{"formula": "indium monobismuthide", "sg": "P4/nmm, No. 129", "xc": "r²SCAN", "density of states within about 0.4 eV of the Fermi energy [states/eV per atom]": 0.304}
{"formula": "ordered Ta₀.₅Nb₀.₅C", "sg": "P4/mmm, No. 123", "case": "V_Nb× defect, cell size N_atoms = 32", "xc": "LDA", "density of states within about 0.4 eV of the Fermi energy [states/eV per atom]": 0.325}